Crystal; Symmetry; Functional; Result
CaLaMg; P4/nmm; r2SCAN; "zz component of the Ca electric-field-gradient tensor in its principal axis system -0.17 ×10²¹ V/m²; magnitude of the Ca quadrupole coupling constant 0.172 MHz; max. NQR freq. (Ca) 0.037 MHz"
CaPtSn2; #11; r2SCAN; "zz component of the Pt electric-field-gradient tensor in its principal axis system -9.64 ×10²¹ V/m²; electric field gradient asymmetry η at the platinum nucleus 0.08"
CaAuGe2; Cmcm; r2SCAN; "zz component of the Au electric-field-gradient tensor in its principal axis system -13.3 ×10²¹ V/m²; electric field gradient asymmetry η at the gold nucleus 0.04"
Sr3PtAu3; #12; r2SCAN; "zz component of the Pt electric-field-gradient tensor in its principal axis system 20.9 ×10²¹ V/m²; electric field gradient asymmetry η at the platinum nucleus 0.33"
Sc4Ru2PtSn; R-3m; r2SCAN; "zz component of the Pt electric-field-gradient tensor in its principal axis system 3.43 ×10²¹ V/m²; electric field gradient asymmetry η at the platinum nucleus 0.00"
NaPr2OsO6; #14; r2SCAN; "zz component of the Os electric-field-gradient tensor in its principal axis system 3.95 ×10²¹ V/m²; electric field gradient asymmetry η at the osmium nucleus 0.30"
SrZn; #194; r2SCAN+rVV10; "zz component of the Sr electric-field-gradient tensor in its principal axis system 0.40 ×10²¹ V/m²; electric field gradient asymmetry η at the strontium nucleus 0.00; magnitude of the Sr quadrupole coupling constant 2.93 MHz; max. NQR freq. (Sr) 0.489 MHz"
CaPbHgCl6; #163; r2SCAN+rVV10; "zz component of the Hg electric-field-gradient tensor in its principal axis system 0.58 ×10²¹ V/m²; electric field gradient asymmetry η at the mercury nucleus 0.00; magnitude of the Hg quadrupole coupling constant 5.43 MHz; max. NQR freq. (Hg) 2.72 MHz"